Crystal & Symmetry & System & Theory & Remark & Result \\
\hline
low-density amorphous structure of InGaZnO$_4$ at 4.75 grams per cubic centimetre & - & O atom (bonded to 1 In and 2 Ga; 3.86 Å from the defect) at an O vacancy holding two H (charge +2; as one H on metal and a hydroxyl; the missing O was bonded to 2 In, 1 Ga and 1 Zn; nearest metals Ga at 1.9 Å, In at 2.2 Å, In at 2.6 Å, Zn at 2.6 Å and Zn at 3.5 Å) & r²SCAN & not checked against measurements; a learned potential made the glass; without the cell's charged background, about 0.2 eV higher per unit of positive charge; with the core hole its sign may differ & initial-state O 1s binding-energy shift (relative to its element's mean in the defect-free film) -0.33 eV; initial-state O 1s binding-energy shift (relative to the same atom without the defect) 0.20 eV \\
amorphous SiO$_2$ with 4.1 OH/nm² & - & band of the O-H stretch of hydrogen-bonded OH bonded to Si (the higher in wavenumber of 2 such; one mode per cell) at the reacting site before the step O-H* + O-SiH3* → (O)2SiH2* + H2 (earlier: SiH3(NiPr2) binds at O-H and loses NiPr2 as HNiPr2), 1.5 nm² cell & r2SCAN+rVV10 & such values missed their lab check in r2SCAN+rVV10; one small patch, and a learned potential made the glass; rough for a hydrogen-bonded group & anharmonic wavenumber (Morse estimate) 3479 cm-1 \\
gaseous TeH(NEtMe)⁺ & - & doublet, cation of: (ethylmethylamido)hydridotellurium & ωB97X-D3(BJ) & the ion is at best metastable & Hirshfeld charge on the Te atom 0.53 e; Hirshfeld charge on the lone H on the central Te 0.05 e; Hirshfeld charge on the ethylmethylamido ligand 0.42 e; Hirshfeld spin population on the Te atom 0.43; Hirshfeld spin population on the lone H on the central Te 0.01; Hirshfeld spin population on the ethylmethylamido ligand 0.56 \\
the reaction C2H6* → C2H5* + H* on Si-terminated CoSi2(111) & - & - & rev-vdW-DF2 & this method missed its lab check & activation barrier from the adsorbed reactant 1.20 eV; energy of the transition state relative to the gas-phase reactant 1.00 eV \\
[CrCl(H$_2$O)$_4$]⁺ cation in water & - & square pyramidal, quintet & ωB97M-V/SMD//B3LYP-D4 with no outer waters & - & Wiberg bond order from Cr to Cl 0.47; lowest Wiberg bond order from Cr to water 0.12; highest Wiberg bond order from Cr to water 0.27 \\
monoclinic Al$_9$Ir$_2$ & P2$_1$/c & r2SCAN structure, axes a < b < c & HSE06 + Boltzmann transport with a constant mean free path & the same calculation in r2SCAN missed its lab check; a component's sign depends on the scattering that is assumed & ordinary weak-field Hall coefficient at 295 K (negative if electron-like) (averaged over directions) 3.07 ×10⁻¹⁰ m³/C \\
cubic HfN (hafnium nitride) & Fm$\bar{3}$m & silver diffusion via vacancies, on N's site, paired with a vacancy of N & PBEsol on r2SCAN geometries & not checked against measurements; activation energies built on it missed their lab check & migration barrier (in all three dimensions) 3.32 eV; top of the highest hop in which the guest moves (above the lowest guest-vacancy pair) 3.02 eV \\
amorphous indium gallium zinc oxide with an atomic ratio of In:Ga:Zn = 1:4:1 & - & metal with a share of the trapped electrons at an O vacancy (charge 0) & HSE06 ΔSCF on r2SCAN geometries & not checked against measurements; a learned potential made the glass; some sites include a lasting rearrangement of the glass & core-level Ga 2p binding-energy shift (relative to its element's mean in the defect-free film, mean over 13 sites where that is Ga) -0.29 eV; core-level Ga 2p binding-energy shift (relative to its element's mean in the defect-free film, lowest of 13 sites where that is Ga) -0.99 eV; core-level Ga 2p binding-energy shift (relative to its element's mean in the defect-free film, highest of 13 sites where that is Ga) 0.15 eV; scatter (1σ) of the core-level Ga 2p binding-energy shift (over 13 sites where that is Ga) 0.28 eV; core-level Ga 2p binding-energy shift (relative to its element's mean in the defect-free film, mean over the 9 sites where it's bonded to 3 O) -0.27 eV; core-level Ga 2p binding-energy shift (relative to its element's mean in the defect-free film, mean over the 4 sites where it's bonded to 4 O) -0.33 eV \\
amorphous In$_2$O$_3$ (a-In$_2$O$_3$) & - & O atom (of a hydroxyl; neighbours In at 2.23 Å (which has 6 O), In at 2.26 Å (6 O), In at 2.29 Å (6 O); H at 0.973 Å; 0.97 Å from the defect) at interstitial H (charge -1; as a hydroxyl; nearest metals In at 2.7 Å, In at 2.9 Å, In at 2.9 Å, In at 3.0 Å and In at 3.2 Å) & LAK on r2SCAN geometries & such values missed their lab check; a learned potential made the glass; the structure isn't a minimum in HSE06; it may ionize in a larger cell; metals trap two of the electrons, and in HSE06 such forms are almost never as stable as charge +1; includes a lasting rearrangement of the glass & quadrupole coupling C_Q of ¹⁷O -5.88 MHz; field-gradient asymmetry η 0.05 \\
reaction cyclo[CH$_2$CH$_2$CH$_2$CH$_2$CH$_2$CH]* → cyclo[CH$_2$CH$_2$CH$_2$CH$_2$CHCH]* + H* on Si-terminated Mo$_3$Si(110) & - & - & optB88-vdW//rev-vdW-DF2 & not checked against measurements & reaction energy (each species adsorbed separately) 0.95 eV \\
bare (110)-oriented tungsten surface & - & ordered monolayer of the phosphonic acid C10H6F17O3P (R-PO(OH)2 → RPO3H* + ½ H2, R = 1H,1H,2H,2H-perfluorodecyl) & rev-vdW-DF2 & not checked against measurements; a small difference, which magnifies errors & reaction energy per added molecule (on going from 2.36 to 2.83 per nm², negative if favourable) -2.4 eV; reaction energy per added molecule (on going from 2.83 to 3.54 per nm², negative if favourable) -4.0 eV \\
MnCl$_2$(10$\bar{1}$4) & - & reaction Mn(py)* + 2 Cl* → Mn vacancy + MnCl2(py)(g) (py = pyridine) at a top Mn atom (originally bonded to 5 Cl), 1.58 nm² cell & rev-vdW-DF2//r2SCAN+rVV10 & not checked against measurements & desorption energy of the etch product 2.26 eV \\